DFT results

Formula, System, Functional, Remark, ¹⁷O hyperfine coupling (Axx + Ayy + Azz)/3 [MHz], "Axial component of the ¹⁷O hyperfine tensor, (A∥ − A_iso)/2 [MHz]", Atomic spin population (Voronoi partitioning) [electrons], p-projected spin magnetization within the atom's PAW sphere [electrons]
baddeleyite-type HfO2, "complex of aluminum substituting for hafnium and lutetium substituting for hafnium, charge -1, spin 1/2, about C1 symmetry, nucleus: O with 3 Hf at 2.04 to 2.13 Å, 4.92 Å from the atom with the most spin", HSE06 hybrid DFT, this charge is never the stable one, -2.71, -2.24, 0.012, 0.010